Computed values

1. amorphous Si₃N₄ (F: 4.3 nm⁻², NH: 4.3 nm⁻²), surface N atom (bonded to H and Si, and to C of the adsorbate; 0.2 Å below the adsorbate-free surface's top heavy atom) beside reacted CO (inserted into a surface Si-N bond), surface concentration Γ = 0.86 nm⁻²: r2SCAN on r2SCAN+rVV10 geometries (remark: one small patch, and a learned potential made the glass; the surface is metastable, as it has a lower form; other products may be lower) Bader charge on N in the ground state -1.61 e, Bader charge of N with the core hole (hole charge included) -1.36 e